Calculated properties

| formula | symmetry | system | method | remark | result |
|---|---|---|---|---|---|
| ordered Mg0.25Zn0.75Se | P-43m, #215 | point defect Sb_Zn, ordered phase of the alloy, optimal growth conditions for incorporation, chemical potentials of 0 eV (Sb) and -1.21 eV (Zn) relative to their elemental references | r²SCAN with HSE06 band edges | not checked against measurements | formation energy with Fermi level at valence band top (charge +2) -0.31 eV; formation energy with Fermi level at valence band top (charge +1) 0.08 eV; formation energy with Fermi level at valence band top (charge 0) 2.02 eV; formation energy with Fermi level at valence band top (charge -1) 4.50 eV; formation energy with Fermi level in mid gap 1.40 eV |
| reaction Si2H6* → 2 SiH3* on Ni-terminated δ-Ni2Si(100) (axes b < a < c) precovered with 2.9 PF3 per nm² | - | A = 1.05 nm² | r²SCAN+rVV10//rev-vdW-DF2 | not checked against measurements; the layer rearranges into a higher form than its reference, and a lower one may exist; it may split as it lands | reaction energy (each species adsorbed separately) -0.72 eV |
| Si dangling bond (backed by three C) with P in place of the Si near the interface of nitrided SiO2 on the polar faces of 4H-SiC | - | nitrided SiO2/4H-SiC interface 1 (Si face, (0001)), 0.7 Å into the 4H-SiC | HSE06 hybrid DFT | one site in one model; this method missed its lab check | isotropic P-31 hyperfine coupling of the atom with the most spin (charge state +1) 933.2 MHz |
| sinoite (Si2N2O) | - | Al_Si-Al_Si, charge +1, spin 3/2, about C1 symmetry, nucleus: N with 2 Si at 1.77 Å and 1 Al at 1.90 Å, 2.88 Å from the atom with the most spin | HSE06 hybrid DFT | - | net p spin on the atom (in its PAW sphere) 0.498 electrons |
| electron-impact cracking of WCl5(NiPr2) gas to WCl5⁺ + NiPr2 + 2e⁻ | - | - | ωB97M-V//ωB97X-D3(BJ) | not checked against measurements | thermochemical threshold energy at 0 K 10.51 eV |
| GaN (wurtzite), Ca content 4.17% and Ge content 4.17% of cation sites | - | zero external stress, single Ga44Ca2Ge2N48 SQS cell, concerted ferroelectric switching via layered hexagonal geometry | r²SCAN+rVV10 | - | mean travel of the anions relative to the cations 1.277 Å; effective charge of an anion over its travel -2.97 e |
| Al2 Cu1 | I4/mcm, #140 | point defect Sc_Al, element-rich limits at μi = μi(pure element) or where a vacancy formation energy reaches zero, other compounds neglected | optB86b-vdW on r²SCAN geometries | not checked against measurements | solution energy (Cu-rich, Sc from bulk Sc) -1.01 eV; solution energy (Al-rich, Sc from bulk Sc) -0.77 eV |
| Cu substituting for Si at the tetragonal WSi2(110)/Ta-terminated WC-type TaN(0001) coincidence interface | - | solute coverage 1 atom per 0.71 nm², 4:9 coincidence cell, 0.2° rotation, TaN strained 3.1% and 2.3% | r2SCAN meta-GGA | this method missed its lab check; an idealized interface, with no sites tried inside the TaN; the host has moments that may be an artifact; the conductor would break within itself first | Rice-Wang change in the work of separation per solute atom (negative if embrittling) (solute on the TaN fracture surface) 0.79 eV; change in the work of separation per area (solute on the TaN fracture surface) 0.18 J/m² |
| the aqueous cleavage of the Al-O bond of Al(OH)2(H2O)-OSi(OH)3 (a cluster model of a silicate of Al) by H2O2 (keeping its O-O bond) | - | 3 further explicit waters, etchant at 1 mol/L, a path on which the metal first binds the new group | ωB97M-V/C-PCM//B3LYP-D4 | this method missed its lab check; the metal has fewer neighbors than in many solids, so may react far more easily than its film; the metal may hold too few waters; ωB97M-V's barriers on metals are below measured ones; forms with a further bridge, which can be much lower, were left out | Gibbs energy barrier at 25 °C (largest rise from the reactants or any minimum reached first) 50.8 kJ/mol; log10 of the Eyring rate per bond in s⁻¹ (25 °C, 1 mol/L of etchant) 3.9 |
| diffusion of the pair of substitutional W and a vacancy on Al sites in bulk CsCl-type IrAl | - | - | r2SCAN meta-GGA | not checked against measurements | migration barrier 4.05 eV |
| ordered In0.25Al0.75P | P-43m, #215 | point defect Cl_i, ordered phase of the alloy | HSE06 hybrid DFT | a lower state may be missing; a further charge may be stable; this method missed its lab check | lowest stable charge -1 e |
| Si | Fd-3m, #227 | substitutional Zn on the Si site at the 30° Shockley partial dislocation, Burgers vector 1/6⟨112⟩, line along ⟨110⟩, glide plane (111), core structure: glide set, with its core atoms paired along the line, one defect per 15.4 Å of line | HSE06 on r²SCAN geometries | not checked against measurements | transition level above the bulk valence band (-1/-2, in the bulk) 0.65 eV |
| Al1 Ru1 | Pm-3m, #221 | pair of N atoms occupying interstitial sites, CsCl prototype, 108-site supercell, pair distance 3.65 Å, 1 common host neighbour, both N coordinated by 2 Al and 4 Ru | PBEsol on rescaled r²SCAN geometries | not checked against measurements | binding energy (positive if they attract) -0.083 eV |
| polar orthorhombic (Pca21) HfO2 with La on 6.25% of the cation sites and compensating vacancies on 1.56% of the O sites, with the dopants filling adjacent cation planes in turn, normal to the polar phase's c axis | - | stress-free, Hf30La2O63 cell | HSE06 hybrid DFT | not checked against measurements | Hill bulk modulus 201 GPa; Hill shear modulus 107 GPa |
| anatase TiO2 co-doped with 2 Y and 1 W on Ti sites per 16 formula units | - | relaxed to zero stress, lowest-energy configuration sampled, SG P1, axes as in ideal anatase, a ≤ b | PBEsol on r²SCAN+rVV10 geometries | not checked against measurements | mean Born effective charge of Y along a 3.97 e; mean Born effective charge of Y along b 4.32 e; mean Born effective charge of Y along c 4.42 e; mean Born effective charge of O along a -3.07 e; mean Born effective charge of O along b -2.97 e; mean Born effective charge of O along c -2.65 e |
| Mg-substituted bare GaN(10-10) (single Mg, nearest same-type top-layer site not bonded to the reaction site) | - | reaction NH3(g) → NH2* + H* (dissociative adsorption; NH2 goes to the Ga atom and H to the N atom) at two bonded surface atoms (bare Ga and bare N), surface supercell of 1.32 nm² | rev-vdW-DF2//r²SCAN+rVV10 | not checked against measurements | reaction energy (from the separated reactants to the product) -2.24 eV |